Relaxed structures from a DFT study of an adlayer of atomic P on Al-terminated Ni2Al3(10-11)

They can include metastable forms and reference structures, such as a clean host or a free molecule. Learned potentials proposed many of the starting structures, and made any amorphous part.

A slab (Al60Ni30P8), relaxed in rev-vdW-DF2 with the first 50 atoms held:
98
Lattice="11.7163 0 0 -5.5533 10.3166 0 0 0 25" pbc="T T F"
Al 5.361 1.13 6
Al 1.908 3.193 6
Al -1.546 5.256 6
Al 6.716 7.32 6
Al 3.262 9.383 6
Al 2.685 0.572 6.107
Al 8.154 1.882 6.054
Al -0.769 2.635 6.107
Al 4.7 3.946 6.054
Al 7.493 4.698 6.107
Al 1.246 6.009 6.054
Al 4.039 6.762 6.107
Al -2.208 8.072 6.054
Al 0.585 8.825 6.107
Al 6.055 10.136 6.054
Ni 9.837 0.777 7.418
Ni 6.383 2.841 7.418
Ni 2.929 4.904 7.418
Ni -0.524 6.967 7.418
Ni -3.978 9.031 7.418
Ni 7.162 0.221 7.528
Ni 3.708 2.284 7.528
Ni 0.254 4.348 7.528
Ni -3.2 6.411 7.528
Ni 5.063 8.474 7.528
Al 2.598 0.427 8.839
Al -0.856 2.49 8.839
Al 7.407 4.553 8.839
Al 3.953 6.617 8.839
Al 0.499 8.68 8.839
Al 5.391 1.179 8.892
Al 8.184 1.932 8.946
Al 1.937 3.243 8.892
Al 4.73 3.995 8.946
Al -1.517 5.306 8.892
Al 1.276 6.059 8.946
Al 6.746 7.369 8.892
Al -2.178 8.122 8.946
Al 3.292 9.433 8.892
Al 6.085 10.185 8.946
Ni 7.074 0.074 10.257
Ni 3.62 2.138 10.257
Ni 0.166 4.201 10.257
Ni -3.287 6.264 10.257
Ni 4.975 8.328 10.257
Ni 0.945 1.582 10.366
Ni 9.207 3.645 10.366
Ni 5.753 5.708 10.366
Ni 2.299 7.771 10.366
Ni -1.155 9.835 10.366
Al 3.935 6.594 11.606
Al 2.619 0.435 11.711
Al 8.094 1.778 11.657
Al -0.852 2.488 11.669
Al 1.95 3.295 11.745
Al 4.618 3.828 11.685
Al 7.43 4.565 11.676
Al 1.128 5.932 11.702
Al -2.255 7.949 11.739
Al 0.497 8.705 11.718
Al 6.021 10.01 11.674
Al 5.421 1.215 11.799
Al 3.316 9.464 11.809
Al -1.507 5.333 11.861
Al 6.76 7.391 11.85
Ni 0.883 1.447 13.031
Ni 9.136 3.457 13.111
Ni 2.912 5.015 13.119
Ni 5.664 5.526 13.054
Ni 2.202 7.644 13.073
Ni -1.246 9.716 13.114
Ni 9.91 0.832 13.242
Ni 6.392 2.96 13.195
Ni -0.444 7.044 13.337
Ni -3.909 9.062 13.294
Al 4.061 6.796 14.232
Al -0.748 2.597 14.433
Al 7.464 4.614 14.438
Al 0.661 8.998 14.45
Al 2.706 0.621 14.505
Al 5.35 1.239 14.549
Al 8.074 1.788 14.461
Al 1.918 3.204 14.451
Al 6.03 10.179 14.54
Al -1.491 5.22 14.643
Al 3.33 9.373 14.634
Al 4.577 4.101 14.724
Al 6.693 7.254 14.709
Al -2.29 7.943 14.751
Al 1.46 5.973 14.944
P -0.25 7.406 15.867
P -3.971 9.391 15.92
P 7.18 0.269 16.003
P 3.659 2.267 15.986
P 0.2 4.028 16.011
P 8.345 6.006 16.044
P 4.72 7.853 16.233
P 3.585 5.883 16.413

A slab (Al60Ni30P8), relaxed in rev-vdW-DF2 with the first 50 atoms held:
98
Lattice="11.7163 0 0 -5.5533 10.3166 0 0 0 25" pbc="T T F"
Al 5.361 1.13 6
Al 1.908 3.193 6
Al -1.546 5.256 6
Al 6.716 7.32 6
Al 3.262 9.383 6
Al 2.685 0.572 6.107
Al 8.154 1.882 6.054
Al -0.769 2.635 6.107
Al 4.7 3.946 6.054
Al 7.493 4.698 6.107
Al 1.246 6.009 6.054
Al 4.039 6.762 6.107
Al -2.208 8.072 6.054
Al 0.585 8.825 6.107
Al 6.055 10.136 6.054
Ni 9.837 0.777 7.418
Ni 6.383 2.841 7.418
Ni 2.929 4.904 7.418
Ni -0.524 6.967 7.418
Ni -3.978 9.031 7.418
Ni 7.162 0.221 7.528
Ni 3.708 2.284 7.528
Ni 0.254 4.348 7.528
Ni -3.2 6.411 7.528
Ni 5.063 8.474 7.528
Al 2.598 0.427 8.839
Al -0.856 2.49 8.839
Al 7.407 4.553 8.839
Al 3.953 6.617 8.839
Al 0.499 8.68 8.839
Al 5.391 1.179 8.892
Al 8.184 1.932 8.946
Al 1.937 3.243 8.892
Al 4.73 3.995 8.946
Al -1.517 5.306 8.892
Al 1.276 6.059 8.946
Al 6.746 7.369 8.892
Al -2.178 8.122 8.946
Al 3.292 9.433 8.892
Al 6.085 10.185 8.946
Ni 7.074 0.074 10.257
Ni 3.62 2.138 10.257
Ni 0.166 4.201 10.257
Ni -3.287 6.264 10.257
Ni 4.975 8.328 10.257
Ni 0.945 1.582 10.366
Ni 9.207 3.645 10.366
Ni 5.753 5.708 10.366
Ni 2.299 7.771 10.366
Ni -1.155 9.835 10.366
Al 2.597 0.439 11.693
Al 8.113 1.761 11.682
Al -0.844 2.495 11.693
Al 4.642 3.828 11.684
Al 7.418 4.57 11.672
Al 1.171 5.902 11.684
Al 3.955 6.62 11.688
Al -2.295 7.978 11.682
Al 0.508 8.698 11.672
Al 5.991 10.029 11.731
Al 5.423 1.218 11.777
Al 1.958 3.278 11.827
Al -1.498 5.353 11.777
Al 6.764 7.407 11.833
Al 3.316 9.467 11.833
Ni 9.115 3.501 13.045
Ni -1.237 9.686 13.045
Ni 0.874 1.463 13.111
Ni 5.673 5.535 13.072
Ni 2.185 7.619 13.072
Ni 6.479 2.898 13.22
Ni 2.973 4.976 13.235
Ni -0.519 7.079 13.22
Ni 9.92 0.854 13.294
Ni -3.95 9.14 13.294
Al 2.791 0.699 14.417
Al -0.708 2.788 14.417
Al 7.478 4.632 14.448
Al 4.052 6.784 14.412
Al 0.534 8.78 14.448
Al 5.425 1.078 14.499
Al -1.622 5.287 14.499
Al 8.079 1.769 14.622
Al 4.738 3.853 14.59
Al 1.147 5.998 14.59
Al 6.704 7.296 14.603
Al -2.272 7.952 14.622
Al 3.247 9.361 14.603
Al 1.937 3.243 14.686
Al 6.016 10.071 14.805
P 3.086 5.165 15.815
P 10.044 1.291 15.88
P -3.624 9.456 15.88
P 3.846 2.123 15.998
P 0.047 4.393 15.998
P 8.357 6.127 16.006
P 4.916 8.23 15.999
P 1.434 10.263 16.006

A slab (Al60Ni30P8), relaxed in rev-vdW-DF2 with the first 50 atoms held:
98
Lattice="11.7163 0 0 -5.5533 10.3166 0 0 0 25" pbc="T T F"
Al 5.361 1.13 6
Al 1.908 3.193 6
Al -1.546 5.256 6
Al 6.716 7.32 6
Al 3.262 9.383 6
Al 2.685 0.572 6.107
Al 8.154 1.882 6.054
Al -0.769 2.635 6.107
Al 4.7 3.946 6.054
Al 7.493 4.698 6.107
Al 1.246 6.009 6.054
Al 4.039 6.762 6.107
Al -2.208 8.072 6.054
Al 0.585 8.825 6.107
Al 6.055 10.136 6.054
Ni 9.837 0.777 7.418
Ni 6.383 2.841 7.418
Ni 2.929 4.904 7.418
Ni -0.524 6.967 7.418
Ni -3.978 9.031 7.418
Ni 7.162 0.221 7.528
Ni 3.708 2.284 7.528
Ni 0.254 4.348 7.528
Ni -3.2 6.411 7.528
Ni 5.063 8.474 7.528
Al 2.598 0.427 8.839
Al -0.856 2.49 8.839
Al 7.407 4.553 8.839
Al 3.953 6.617 8.839
Al 0.499 8.68 8.839
Al 5.391 1.179 8.892
Al 8.184 1.932 8.946
Al 1.937 3.243 8.892
Al 4.73 3.995 8.946
Al -1.517 5.306 8.892
Al 1.276 6.059 8.946
Al 6.746 7.369 8.892
Al -2.178 8.122 8.946
Al 3.292 9.433 8.892
Al 6.085 10.185 8.946
Ni 7.074 0.074 10.257
Ni 3.62 2.138 10.257
Ni 0.166 4.201 10.257
Ni -3.287 6.264 10.257
Ni 4.975 8.328 10.257
Ni 0.945 1.582 10.366
Ni 9.207 3.645 10.366
Ni 5.753 5.708 10.366
Ni 2.299 7.771 10.366
Ni -1.155 9.835 10.366
Al 7.403 4.53 11.608
Al 2.589 0.418 11.663
Al 5.418 1.221 11.749
Al 8.123 1.741 11.703
Al -0.841 2.493 11.698
Al 4.636 3.83 11.684
Al 1.182 5.905 11.695
Al 3.957 6.651 11.687
Al -2.284 7.965 11.685
Al 0.515 8.694 11.718
Al 5.966 10.037 11.702
Al 1.959 3.283 11.8
Al 6.759 7.408 11.809
Al -1.505 5.331 11.853
Al 3.318 9.455 11.856
Ni 5.659 5.557 13.039
Ni -1.246 9.712 13.021
Ni 0.886 1.418 13.077
Ni 6.471 2.895 13.123
Ni 9.14 3.48 13.086
Ni 2.196 7.62 13.139
Ni 3.058 4.974 13.233
Ni 9.856 0.897 13.305
Ni -0.52 7.043 13.256
Ni -3.995 9.124 13.288
Al 7.526 4.73 14.233
Al 2.686 0.59 14.423
Al 5.368 1.119 14.442
Al -0.62 2.761 14.415
Al 2.05 3.188 14.518
Al 1.22 5.908 14.536
Al 4.032 6.728 14.452
Al 0.528 8.827 14.511
Al 6.724 7.264 14.616
Al -2.315 8.202 14.559
Al 3.216 9.43 14.646
Al 5.96 9.991 14.636
Al 4.847 3.889 14.719
Al -1.573 5.268 14.779
Al 8.036 2.054 14.936
P 10.131 1.219 15.837
P -0.697 7.299 15.905
P 6.957 0.11 16.003
P 3.681 2.084 15.972
P 0.414 4.226 15.99
P 4.933 8.192 16.03
P 8.054 5.764 16.266
P 6.808 3.872 16.385

A slab (Al60Ni30P10), relaxed in rev-vdW-DF2 with the first 50 atoms held:
100
Lattice="11.7163 0 0 -5.5533 10.3166 0 0 0 25" pbc="T T F"
Al 5.361 1.13 6
Al 1.908 3.193 6
Al -1.546 5.256 6
Al 6.716 7.32 6
Al 3.262 9.383 6
Al 2.685 0.572 6.107
Al 8.154 1.882 6.054
Al -0.769 2.635 6.107
Al 4.7 3.946 6.054
Al 7.493 4.698 6.107
Al 1.246 6.009 6.054
Al 4.039 6.762 6.107
Al -2.208 8.072 6.054
Al 0.585 8.825 6.107
Al 6.055 10.136 6.054
Ni 9.837 0.777 7.418
Ni 6.383 2.841 7.418
Ni 2.929 4.904 7.418
Ni -0.524 6.967 7.418
Ni -3.978 9.031 7.418
Ni 7.162 0.221 7.528
Ni 3.708 2.284 7.528
Ni 0.254 4.348 7.528
Ni -3.2 6.411 7.528
Ni 5.063 8.474 7.528
Al 2.598 0.427 8.839
Al -0.856 2.49 8.839
Al 7.407 4.553 8.839
Al 3.953 6.617 8.839
Al 0.499 8.68 8.839
Al 5.391 1.179 8.892
Al 8.184 1.932 8.946
Al 1.937 3.243 8.892
Al 4.73 3.995 8.946
Al -1.517 5.306 8.892
Al 1.276 6.059 8.946
Al 6.746 7.369 8.892
Al -2.178 8.122 8.946
Al 3.292 9.433 8.892
Al 6.085 10.185 8.946
Ni 7.074 0.074 10.257
Ni 3.62 2.138 10.257
Ni 0.166 4.201 10.257
Ni -3.287 6.264 10.257
Ni 4.975 8.328 10.257
Ni 0.945 1.582 10.366
Ni 9.207 3.645 10.366
Ni 5.753 5.708 10.366
Ni 2.299 7.771 10.366
Ni -1.155 9.835 10.366
Al 2.601 0.432 11.671
Al 5.435 1.233 11.745
Al 8.124 1.761 11.676
Al -0.855 2.515 11.713
Al 1.964 3.307 11.744
Al 4.633 3.832 11.679
Al 7.427 4.577 11.673
Al 1.154 5.925 11.675
Al 3.964 6.646 11.673
Al -2.281 7.958 11.687
Al 0.521 8.693 11.713
Al 5.989 10.017 11.687
Al -1.506 5.326 11.843
Al 6.757 7.389 11.821
Al 3.304 9.452 11.844
Ni 0.892 1.463 13.006
Ni 5.652 5.539 13.043
Ni -1.234 9.732 13.006
Ni 6.451 2.912 13.147
Ni 2.961 4.996 13.145
Ni 9.109 3.495 13.164
Ni 2.213 7.614 13.163
Ni 9.903 0.803 13.263
Ni -0.532 7.037 13.262
Ni -3.956 9.069 13.252
Al 2.73 0.647 14.434
Al 5.33 1.185 14.461
Al 8.066 1.742 14.549
Al -0.706 2.629 14.47
Al 1.973 3.192 14.461
Al 7.413 4.61 14.455
Al 1.166 5.866 14.547
Al 3.999 6.649 14.453
Al 0.549 8.874 14.471
Al 6.701 7.296 14.636
Al -2.161 8.285 14.632
Al -5.497 10.279 14.633
Al 4.737 4.005 14.714
Al -1.587 5.215 14.714
Al 3.245 9.326 14.716
P 10.064 0.908 15.88
P 3.684 2.243 15.95
P -0.523 7.225 15.88
P 6.928 0.164 15.989
P 0.319 4.117 15.988
P -3.773 9.376 15.957
P 8.009 5.989 16.298
P 4.928 7.833 16.295
P 6.357 4.534 16.776
P 4.424 5.69 16.775

A slab (Al60Ni30P10), relaxed in rev-vdW-DF2 with the first 50 atoms held:
100
Lattice="11.7163 0 0 -5.5533 10.3166 0 0 0 25" pbc="T T F"
Al 5.361 1.13 6
Al 1.908 3.193 6
Al -1.546 5.256 6
Al 6.716 7.32 6
Al 3.262 9.383 6
Al 2.685 0.572 6.107
Al 8.154 1.882 6.054
Al -0.769 2.635 6.107
Al 4.7 3.946 6.054
Al 7.493 4.698 6.107
Al 1.246 6.009 6.054
Al 4.039 6.762 6.107
Al -2.208 8.072 6.054
Al 0.585 8.825 6.107
Al 6.055 10.136 6.054
Ni 9.837 0.777 7.418
Ni 6.383 2.841 7.418
Ni 2.929 4.904 7.418
Ni -0.524 6.967 7.418
Ni -3.978 9.031 7.418
Ni 7.162 0.221 7.528
Ni 3.708 2.284 7.528
Ni 0.254 4.348 7.528
Ni -3.2 6.411 7.528
Ni 5.063 8.474 7.528
Al 2.598 0.427 8.839
Al -0.856 2.49 8.839
Al 7.407 4.553 8.839
Al 3.953 6.617 8.839
Al 0.499 8.68 8.839
Al 5.391 1.179 8.892
Al 8.184 1.932 8.946
Al 1.937 3.243 8.892
Al 4.73 3.995 8.946
Al -1.517 5.306 8.892
Al 1.276 6.059 8.946
Al 6.746 7.369 8.892
Al -2.178 8.122 8.946
Al 3.292 9.433 8.892
Al 6.085 10.185 8.946
Ni 7.074 0.074 10.257
Ni 3.62 2.138 10.257
Ni 0.166 4.201 10.257
Ni -3.287 6.264 10.257
Ni 4.975 8.328 10.257
Ni 0.945 1.582 10.366
Ni 9.207 3.645 10.366
Ni 5.753 5.708 10.366
Ni 2.299 7.771 10.366
Ni -1.155 9.835 10.366
Al 7.399 4.527 11.602
Al 3.932 6.597 11.602
Al 2.592 0.416 11.666
Al 5.435 1.235 11.744
Al 8.11 1.743 11.723
Al -0.85 2.488 11.692
Al 1.965 3.308 11.744
Al 4.627 3.822 11.709
Al 1.144 5.904 11.723
Al -2.277 7.946 11.708
Al 0.494 8.684 11.692
Al 5.976 10.014 11.708
Al 6.752 7.381 11.847
Al -1.513 5.333 11.851
Al 3.314 9.449 11.85
Ni 0.907 1.464 13.006
Ni -1.24 9.746 13.006
Ni 9.146 3.472 13.073
Ni 5.653 5.54 13.054
Ni 2.176 7.636 13.073
Ni 6.447 2.939 13.153
Ni 2.987 5.007 13.153
Ni 9.851 0.842 13.302
Ni -0.474 7.01 13.302
Ni -3.964 9.054 13.256
Al 7.568 4.78 14.216
Al 4.076 6.866 14.215
Al 2.709 0.612 14.446
Al 5.332 1.193 14.444
Al -0.693 2.662 14.442
Al 1.977 3.197 14.444
Al 0.573 8.905 14.442
Al -2.135 8.247 14.599
Al 6.174 10.282 14.598
Al -1.498 5.245 14.774
Al 3.229 9.42 14.774
Al 8.066 2.033 14.872
Al 1.421 6.002 14.872
Al 6.683 7.264 14.883
Al 4.829 4.16 15.004
P 10.091 0.985 15.903
P 3.67 2.221 15.927
P -0.462 7.289 15.903
P -3.865 9.22 15.932
P 6.896 0.173 15.998
P 0.339 4.091 15.998
P 8.152 5.698 16.292
P 4.607 7.815 16.291
P 6.971 3.779 16.36
P 3.477 5.866 16.36

A slab (Al60Ni30P13), relaxed in rev-vdW-DF2 with the first 50 atoms held:
103
Lattice="11.7163 0 0 -5.5533 10.3166 0 0 0 25" pbc="T T F"
Al 5.361 1.13 6
Al 1.908 3.193 6
Al -1.546 5.256 6
Al 6.716 7.32 6
Al 3.262 9.383 6
Al 2.685 0.572 6.107
Al 8.154 1.882 6.054
Al -0.769 2.635 6.107
Al 4.7 3.946 6.054
Al 7.493 4.698 6.107
Al 1.246 6.009 6.054
Al 4.039 6.762 6.107
Al -2.208 8.072 6.054
Al 0.585 8.825 6.107
Al 6.055 10.136 6.054
Ni 9.837 0.777 7.418
Ni 6.383 2.841 7.418
Ni 2.929 4.904 7.418
Ni -0.524 6.967 7.418
Ni -3.978 9.031 7.418
Ni 7.162 0.221 7.528
Ni 3.708 2.284 7.528
Ni 0.254 4.348 7.528
Ni -3.2 6.411 7.528
Ni 5.063 8.474 7.528
Al 2.598 0.427 8.839
Al -0.856 2.49 8.839
Al 7.407 4.553 8.839
Al 3.953 6.617 8.839
Al 0.499 8.68 8.839
Al 5.391 1.179 8.892
Al 8.184 1.932 8.946
Al 1.937 3.243 8.892
Al 4.73 3.995 8.946
Al -1.517 5.306 8.892
Al 1.276 6.059 8.946
Al 6.746 7.369 8.892
Al -2.178 8.122 8.946
Al 3.292 9.433 8.892
Al 6.085 10.185 8.946
Ni 7.074 0.074 10.257
Ni 3.62 2.138 10.257
Ni 0.166 4.201 10.257
Ni -3.287 6.264 10.257
Ni 4.975 8.328 10.257
Ni 0.945 1.582 10.366
Ni 9.207 3.645 10.366
Ni 5.753 5.708 10.366
Ni 2.299 7.771 10.366
Ni -1.155 9.835 10.366
Al 8.107 1.789 11.676
Al -0.817 2.535 11.727
Al 4.609 3.87 11.651
Al 7.441 4.587 11.691
Al 1.164 5.926 11.673
Al 3.955 6.645 11.691
Al -2.264 7.985 11.677
Al 0.512 8.727 11.73
Al 6.024 10.01 11.688
Al 2.631 0.439 11.753
Al 5.411 1.222 11.783
Al 1.951 3.298 11.756
Al -1.493 5.358 11.756
Al 6.771 7.41 11.78
Al 3.317 9.476 11.786
Ni 0.885 1.374 13.134
Ni 6.406 2.961 13.14
Ni 5.685 5.585 13.055
Ni 2.191 7.648 13.08
Ni 9.925 0.86 13.161
Ni 9.131 3.521 13.156
Ni 2.9 5.026 13.206
Ni -0.484 7.046 13.16
Ni -1.227 9.681 13.188
Ni -3.918 9.025 13.259
Al 2.03 3.111 14.421
Al 3.977 6.742 14.44
Al 5.413 1.163 14.501
Al 8.129 1.867 14.522
Al 4.671 4.032 14.484
Al 7.459 4.635 14.534
Al -1.391 5.181 14.47
Al 6.652 7.311 14.548
Al 3.249 9.433 14.494
Al 2.595 0.349 14.631
Al -0.799 2.469 14.577
Al -2.194 7.948 14.636
Al 0.578 8.81 14.636
Al 5.984 10.007 14.641
Al 1.201 6.099 14.708
P 0.472 4.054 15.935
P 7.203 0.284 15.964
P 3.823 2.267 16.031
P 4.826 8.277 15.979
P 7.379 6.029 16.644
P 0.665 7.511 16.64
P 0.454 0.715 16.796
P -2.176 5.553 16.761
P 6.822 3.885 16.859
P 4.601 4.203 16.884
P -1.506 7.66 16.944
P -0.783 2.507 17.03
P 2.634 0.631 17.054

A slab (Al60Ni30P13), relaxed in rev-vdW-DF2 with the first 50 atoms held:
103
Lattice="11.7163 0 0 -5.5533 10.3166 0 0 0 25" pbc="T T F"
Al 5.361 1.13 6
Al 1.908 3.193 6
Al -1.546 5.256 6
Al 6.716 7.32 6
Al 3.262 9.383 6
Al 2.685 0.572 6.107
Al 8.154 1.882 6.054
Al -0.769 2.635 6.107
Al 4.7 3.946 6.054
Al 7.493 4.698 6.107
Al 1.246 6.009 6.054
Al 4.039 6.762 6.107
Al -2.208 8.072 6.054
Al 0.585 8.825 6.107
Al 6.055 10.136 6.054
Ni 9.837 0.777 7.418
Ni 6.383 2.841 7.418
Ni 2.929 4.904 7.418
Ni -0.524 6.967 7.418
Ni -3.978 9.031 7.418
Ni 7.162 0.221 7.528
Ni 3.708 2.284 7.528
Ni 0.254 4.348 7.528
Ni -3.2 6.411 7.528
Ni 5.063 8.474 7.528
Al 2.598 0.427 8.839
Al -0.856 2.49 8.839
Al 7.407 4.553 8.839
Al 3.953 6.617 8.839
Al 0.499 8.68 8.839
Al 5.391 1.179 8.892
Al 8.184 1.932 8.946
Al 1.937 3.243 8.892
Al 4.73 3.995 8.946
Al -1.517 5.306 8.892
Al 1.276 6.059 8.946
Al 6.746 7.369 8.892
Al -2.178 8.122 8.946
Al 3.292 9.433 8.892
Al 6.085 10.185 8.946
Ni 7.074 0.074 10.257
Ni 3.62 2.138 10.257
Ni 0.166 4.201 10.257
Ni -3.287 6.264 10.257
Ni 4.975 8.328 10.257
Ni 0.945 1.582 10.366
Ni 9.207 3.645 10.366
Ni 5.753 5.708 10.366
Ni 2.299 7.771 10.366
Ni -1.155 9.835 10.366
Al 2.608 0.419 11.705
Al 8.087 1.801 11.697
Al -0.841 2.536 11.688
Al 4.636 3.843 11.678
Al 7.415 4.571 11.711
Al 1.196 5.907 11.686
Al 3.959 6.623 11.693
Al -2.25 7.978 11.69
Al 0.518 8.73 11.719
Al 3.335 9.505 11.712
Al 6.009 10.003 11.687
Al 5.411 1.214 11.792
Al 1.971 3.279 11.759
Al -1.489 5.372 11.775
Al 6.778 7.399 11.756
Ni 0.832 1.405 13.058
Ni 5.662 5.551 13.115
Ni 2.219 7.673 13.053
Ni 9.93 0.875 13.152
Ni 6.397 2.894 13.226
Ni 9.129 3.569 13.152
Ni -0.425 7.055 13.175
Ni -1.203 9.682 13.222
Ni 2.966 4.978 13.263
Ni -3.968 9.044 13.263
Al 3.3 9.444 14.35
Al 2.629 0.479 14.412
Al 1.864 3.22 14.435
Al 3.99 6.768 14.434
Al -0.809 2.539 14.499
Al -1.414 5.256 14.536
Al 6.65 7.304 14.472
Al 5.386 1.148 14.575
Al 8.213 1.915 14.581
Al 4.664 3.949 14.639
Al 7.451 4.612 14.555
Al -2.251 7.992 14.565
Al 1.318 6.087 14.698
Al 0.589 8.741 14.658
Al 6.075 10.13 14.785
P 7.341 0.244 15.973
P 0.223 4.123 15.986
P 4.763 8.342 16.022
P 2.568 1.841 16.27
P -2.166 6.597 16.442
P 7.394 6.216 16.568
P 1.082 7.465 16.686
P 4.692 1.75 16.909
P -0.836 2.374 16.936
P 7.212 4.028 16.93
P 0.742 0.765 16.986
P 4.971 3.989 17.016
P 2.688 8.862 17.159

A slab (Al60Ni30P13), relaxed in rev-vdW-DF2 with the first 50 atoms held:
103
Lattice="11.7163 0 0 -5.5533 10.3166 0 0 0 25" pbc="T T F"
Al 5.361 1.13 6
Al 1.908 3.193 6
Al -1.546 5.256 6
Al 6.716 7.32 6
Al 3.262 9.383 6
Al 2.685 0.572 6.107
Al 8.154 1.882 6.054
Al -0.769 2.635 6.107
Al 4.7 3.946 6.054
Al 7.493 4.698 6.107
Al 1.246 6.009 6.054
Al 4.039 6.762 6.107
Al -2.208 8.072 6.054
Al 0.585 8.825 6.107
Al 6.055 10.136 6.054
Ni 9.837 0.777 7.418
Ni 6.383 2.841 7.418
Ni 2.929 4.904 7.418
Ni -0.524 6.967 7.418
Ni -3.978 9.031 7.418
Ni 7.162 0.221 7.528
Ni 3.708 2.284 7.528
Ni 0.254 4.348 7.528
Ni -3.2 6.411 7.528
Ni 5.063 8.474 7.528
Al 2.598 0.427 8.839
Al -0.856 2.49 8.839
Al 7.407 4.553 8.839
Al 3.953 6.617 8.839
Al 0.499 8.68 8.839
Al 5.391 1.179 8.892
Al 8.184 1.932 8.946
Al 1.937 3.243 8.892
Al 4.73 3.995 8.946
Al -1.517 5.306 8.892
Al 1.276 6.059 8.946
Al 6.746 7.369 8.892
Al -2.178 8.122 8.946
Al 3.292 9.433 8.892
Al 6.085 10.185 8.946
Ni 7.074 0.074 10.257
Ni 3.62 2.138 10.257
Ni 0.166 4.201 10.257
Ni -3.287 6.264 10.257
Ni 4.975 8.328 10.257
Ni 0.945 1.582 10.366
Ni 9.207 3.645 10.366
Ni 5.753 5.708 10.366
Ni 2.299 7.771 10.366
Ni -1.155 9.835 10.366
Al 8.103 1.794 11.639
Al 4.641 3.853 11.626
Al 1.213 5.899 11.624
Al -2.256 7.981 11.629
Al 2.599 0.435 11.741
Al 7.431 4.581 11.7
Al -1.493 5.37 11.74
Al 3.982 6.668 11.701
Al 0.529 8.756 11.744
Al 5.985 10.063 11.736
Al 5.394 1.209 11.779
Al -0.789 2.541 11.808
Al 1.971 3.279 11.752
Al 6.767 7.413 11.775
Al 3.326 9.495 11.845
Ni 6.377 2.907 13.127
Ni 9.102 3.509 13.102
Ni 3 4.987 13.104
Ni 5.701 5.565 13.067
Ni -0.422 7.018 13.108
Ni 2.187 7.634 13.077
Ni -1.264 9.664 13.146
Ni -3.982 9.029 13.226
Ni 0.917 1.399 13.253
Ni 9.934 0.92 13.351
Al 7.818 1.549 14.381
Al -1.297 5.046 14.433
Al -2.294 7.872 14.38
Al 5.255 1.13 14.536
Al 2.104 3.252 14.453
Al 4.701 3.976 14.48
Al 1.303 5.97 14.497
Al 3.959 6.654 14.489
Al 2.598 0.297 14.624
Al 7.387 4.494 14.61
Al 6.609 7.251 14.569
Al 3.164 9.329 14.559
Al 5.986 9.847 14.699
Al 0.361 8.627 14.771
P 9.682 2.611 15.094
Al 0.122 1.984 15.559
P 6.98 0.049 16.01
P 4.742 8.229 16.03
P 3.784 2.332 16.13
P 0.445 4.368 16.092
P -2.216 6.403 16.167
P 7.356 6.376 16.799
P 6.945 4.145 16.941
P 4.68 4.355 16.85
P 1.332 6.233 16.924
P 2.746 0.361 16.986
P -0.49 7.603 16.964
P 0.563 0.336 17.11

A slab (Al60Ni30P15), relaxed in rev-vdW-DF2 with the first 50 atoms held:
105
Lattice="11.7163 0 0 -5.5533 10.3166 0 0 0 25" pbc="T T F"
Al 5.361 1.13 6
Al 1.908 3.193 6
Al -1.546 5.256 6
Al 6.716 7.32 6
Al 3.262 9.383 6
Al 2.685 0.572 6.107
Al 8.154 1.882 6.054
Al -0.769 2.635 6.107
Al 4.7 3.946 6.054
Al 7.493 4.698 6.107
Al 1.246 6.009 6.054
Al 4.039 6.762 6.107
Al -2.208 8.072 6.054
Al 0.585 8.825 6.107
Al 6.055 10.136 6.054
Ni 9.837 0.777 7.418
Ni 6.383 2.841 7.418
Ni 2.929 4.904 7.418
Ni -0.524 6.967 7.418
Ni -3.978 9.031 7.418
Ni 7.162 0.221 7.528
Ni 3.708 2.284 7.528
Ni 0.254 4.348 7.528
Ni -3.2 6.411 7.528
Ni 5.063 8.474 7.528
Al 2.598 0.427 8.839
Al -0.856 2.49 8.839
Al 7.407 4.553 8.839
Al 3.953 6.617 8.839
Al 0.499 8.68 8.839
Al 5.391 1.179 8.892
Al 8.184 1.932 8.946
Al 1.937 3.243 8.892
Al 4.73 3.995 8.946
Al -1.517 5.306 8.892
Al 1.276 6.059 8.946
Al 6.746 7.369 8.892
Al -2.178 8.122 8.946
Al 3.292 9.433 8.892
Al 6.085 10.185 8.946
Ni 7.074 0.074 10.257
Ni 3.62 2.138 10.257
Ni 0.166 4.201 10.257
Ni -3.287 6.264 10.257
Ni 4.975 8.328 10.257
Ni 0.945 1.582 10.366
Ni 9.207 3.645 10.366
Ni 5.753 5.708 10.366
Ni 2.299 7.771 10.366
Ni -1.155 9.835 10.366
Al 2.605 0.458 11.744
Al 5.428 1.242 11.747
Al 8.104 1.79 11.655
Al -0.825 2.525 11.722
Al 4.639 3.86 11.677
Al 7.433 4.586 11.707
Al -1.478 5.377 11.731
Al 1.206 5.902 11.664
Al 3.975 6.646 11.732
Al -2.259 7.998 11.676
Al 0.516 8.752 11.726
Al 3.328 9.483 11.727
Al 6.014 10.026 11.672
Al 1.963 3.278 11.768
Al 6.781 7.416 11.77
Ni 0.848 1.397 13.144
Ni 9.117 3.516 13.13
Ni 5.713 5.572 13.143
Ni -0.42 7.055 13.12
Ni 2.192 7.644 13.076
Ni 9.898 0.831 13.151
Ni 6.433 2.925 13.19
Ni 2.956 4.954 13.247
Ni -1.27 9.759 13.192
Ni -3.958 9.073 13.271
Al -1.464 5.263 14.422
Al 3.225 9.369 14.386
Al 5.353 1.212 14.468
Al 8.155 1.768 14.489
Al 1.846 3.197 14.468
Al 3.987 6.633 14.511
Al 6.734 7.321 14.544
Al -2.18 7.971 14.511
Al -0.873 2.475 14.575
Al 4.669 3.917 14.598
Al 7.473 4.561 14.591
Al 1.268 6.075 14.65
Al 0.455 8.756 14.644
Al 5.917 10.014 14.637
Al 2.551 0.458 14.684
P 0.153 4.216 15.899
P 7.176 0.16 15.951
P 4.573 8.178 16.139
P -2.111 6.542 16.459
P 4.864 2.365 16.688
P 2.676 2.492 16.709
P 0.003 0.611 16.856
P 5.02 4.578 16.924
P 7.436 6.959 16.874
P 1.294 7.07 16.931
P -0.673 8.232 16.876
P -1 2.552 17.014
P 7.245 4.714 16.986
P 2.201 0.388 17.106
P 2.656 8.801 17.242
